the reaction 5 MoO2Cl2(g) + 11 Si2Cl6(g) + 10 H2(g) → Mo5Si3(s) + 19 SiCl4(g) + 10 H2O(g)
functional: optB88-vdW//rev-vdW-DF2
remark: this method missed its lab check, putting depositions too far uphill
electronic contribution to the reaction energy: -6.64 eV
free energy of reaction, ΔGr, at 200 °C and a partial pressure of 1 bar for each gas: -6.50 eV
free energy of reaction, ΔGr, at 300 °C and a partial pressure of 1 bar for each gas: -6.76 eV
free energy of reaction, ΔGr, at 400 °C and a partial pressure of 1 bar for each gas: -6.97 eV

Sr adatom on free-standing 1L 1H-MoS₂ with one top-face S atom exchanged for O, adsorption site on approach from below
functional: r2SCAN+rVV10
remark: this method missed its lab check
z − z_mid, with z_mid the mid-plane of the sheet: -3.58 Å

gaseous Ir(NH2)2, name: diamidoiridium
functional: binary-encounter-Bethe (BEB) theory on G0W0 levels//ωB97X-D3(BJ)
remark: not checked against measurements
kiz (Maxwellian, Te = 2 eV): 9e-16 m³/s
kiz (Maxwellian, Te = 3 eV): 5.4e-15 m³/s
kiz (Maxwellian, Te = 5 eV): 2.7e-14 m³/s
kiz (Maxwellian, Te = 10 eV): 1.1e-13 m³/s

hydroxylated monoclinic HfO2(-111), with 2.3 terminal OH and 2.3 bridging OH per nm², O atom (in C6H14O3V; bonded to V) of the adsorbed product of the step O-H* + VO(OiPr)3 → O-VO(OiPr)2* + iPrOH, coverage 0.76 per nm²
functional: PBEsol ΔSCF on r2SCAN+rVV10 geometries
remark: not checked against measurements; the product may have lower forms
core-level O 1s binding-energy shift (relative to O bonded to V in gaseous VO(OiPr)3): -0.85 eV

rocksalt magnesia, argon hopping between interstitial positions, path: the lowest for long-range travel, charge 0
functional: DFT (PBEsol)
remark: a rival form or path lies close; not checked against measurements
ΔVm (> 0 if the migration barrier rises under compression): 1.3 Å3
rate of change of the diffusion barrier with equibiaxial tensile strain in the (001) plane, lowest value over orientations: -382 meV/%
dE_m/dε for in-plane biaxial strain, (001) plane (ε > 0 in tension, max. over orientations): 166 meV/%
minimum strain derivative of the migration barrier over orientations, uniaxial stress along [110] (tensile strain positive): -217 meV/%
maximum strain derivative of the migration barrier over orientations, uniaxial stress along [110] (tensile strain positive): 78 meV/%

MgZnO₂:W (space group Pmc2₁) with W substituting 6.25% of Zn, [W_Zn] = 1.3×10²¹ cm⁻³, ordered alloy, periodic array of neutral dopants, at the undoped r2SCAN lattice, site symmetry 1, no spin-orbit coupling
functional: HSE06 on r2SCAN geometries
remark: not checked against measurements; another form is close in energy, and other methods may prefer it
computed average energy above Ev of the dopant-induced gap band in the minority-spin channel: 2.80 eV
computed E_min − EV for the minority-spin impurity band in the band gap: 2.57 eV
computed upper limit of the minority-spin band of impurity gap states above the valence-band maximum (VBM): 2.85 eV
in-gap impurity band (IB) occupancy for minority spin: 100 %
W character of the minority-spin in-gap impurity band: 26 %
contribution of the atoms neighboring W to the minority-spin in-gap impurity band: 17 %

rutile stannic oxide, antimony on the tin site next to aluminum on the tin site (Sb_Sn–Al_Sn), most stable configuration of each charge state
functional: DD-r2SCAN
remark: the supercell may bias an open shell's anisotropy; not checked against measurements
minimum principal component of the elastic dipole tensor, charge state +1, Fermi level at the valence band maximum (positive for expansion): -21.2 eV
elastic dipole P_mid (intermediate eigenvalue, positive for outward expansion of the crystal), charge +1, EF = VBM: -16.7 eV
largest principal value of the elastic dipole tensor in charge state +1 with the Fermi level at the VBM (positive for lattice expansion): -3.9 eV

Ti at the coincidence interface of Ir(111) with Ta-terminated WC-type TaN(0001), one solute atom per 1.02 nm², matched at 16:13 surface cells, rotated by 13.9°, TaN strained by 2.7% and 2.7%
functional: RPBE
remark: not checked against measurements; an idealized interface, with no sites tried inside the TaN
segregation energy at the most stable site, relative to a substitutional site in bulk Ir (negative = favorable segregation): 0.12 eV

SiC (silicon carbide) [#186], Si primary knock-on atom (PKA), polytype 4H, site: one of the inequivalent positions, coordination: 4 C, cell: 192 atoms at 0 K, recoil direction: [1 -0.61 -0.39 0.7], angle to bonded-neighbor direction: 33°, impact parameter: 0.7 Å to Si lying 3.0 Å ahead, recoil energy: 81 eV, one run
functional: r2SCAN molecular dynamics
recoil atom displacement after 3.35 fs: 0.77 Å
recoil atom displacement after 4.82 fs: 1.09 Å
recoil atom displacement after 7.48 fs: 1.61 Å
recoil atom displacement after 11.1 fs: 2.17 Å
recoil atom displacement after 16.73 fs: 2.67 Å
recoil atom displacement after 24.83 fs: 2.98 Å

polar Pca2₁ HfO₂ containing La on 6.25% of cation sites together with compensating O-site vacancies on 1.56% of O sites, (111) film under +2% biaxial strain, one quasirandom Hf₃₀La₂O₆₃ supercell, lowest of the unconstrained polarization-reversal paths found, 32 f.u. reversed
functional: DFT (r2SCAN)
remark: not checked against measurements
energy barrier to polarisation reversal, ΔEb: 38.2 meV per formula unit

V_O + N near the interface of m-HfO₂(001) on amorphous SiO₂, 5.9 Å from interface 1 in m-HfO₂
functional: DFT (r2SCAN)
remark: one site in one model; not checked against measurements
passivation reaction energy (negative if exothermic) exchanging atoms with N2 molecules (Fermi level at mid-gap of monoclinic HfO2): -0.77 eV
passivation reaction energy (negative if exothermic) from NH3, releasing 3/2 H2 (Fermi level at mid-gap of monoclinic HfO2): 0.22 eV

a-Ga-Zn-O (cation ratio Ga:Zn = 1:2), O atom (bonded to 1 Ga and 2 Zn; 3.48 Å from the defect) at an O vacancy (charge 0; the missing O was bonded to 1 Ga and 2 Zn; nearest metals Ga at 1.5 Å, Zn at 1.5 Å, Zn at 1.9 Å, Ga at 3.0 Å and Zn at 3.3 Å)
functional: HSE06 on r2SCAN geometries
remark: such values missed their lab check; a learned potential made the glass; the sign means little, as η is near 1
¹⁷O quadrupole coupling constant (C_Q): 4.63 MHz

amorphous-phase Ga₂O₃, Ga atom (neighbours O at 1.79, 1.83, 1.86 and 1.94 Å; nearest metal Ga at 2.89 Å; 1.94 Å from the defect) at an O vacancy (charge +2; the missing O was bonded to 3 Ga; nearest metals Ga at 1.9 Å, Ga at 2.1 Å, Ga at 2.4 Å, Ga at 3.5 Å and Ga at 3.5 Å)
functional: HSE06 on r2SCAN geometries
remark: such values missed their lab check; a learned potential made the glass
gallium-71 quadrupolar coupling C_Q: 25.5 MHz
asymmetry ηQ of the quadrupole coupling tensor: 0.54

bare WC(0001), ending in W, ordered monolayer of the amine C12H27N (R-NH2 → RNH2*, R = dodecyl), 5.47 molecules/nm², 2 per cell
functional: optB88-vdW on rev-vdW-DF2 geometries
remark: not checked against measurements; noisy by about 0.05 eV
bare-substrate work function: 5.08 eV

Ge(111) covered by 1 ML H (one per top Ge atom), etch step (*Ge)3GeBr + Br(g) → (*Ge)2GeBr2 + *Ge• (Br• breaking the Ge-Ge back bond), in-plane supercell area: 1.25 nm2
functional: rev-vdW-DF2//r2SCAN+rVV10
remark: r2SCAN+rVV10 missed its lab check on barriers; a barrierless path may exist; its electronic state is in doubt; semilocal DFT tends to lower or remove radicals' barriers; the products lie above the transition state; the saddle covers only part of the step; the saddle may be that of another motion
forward activation energy, relative to the initial state (IS): 0.09 eV
Ea,overall (largest rise from any state to a later one): 0.41 eV

single Ti atom adsorbed on free-standing puckered SnSe monolayer
functional: hybrid DFT (HSE06)
remark: the same atoms are lower as another defect; not checked against measurements
E_form of the neutral defect relative to bulk hcp Ti: 1.53 eV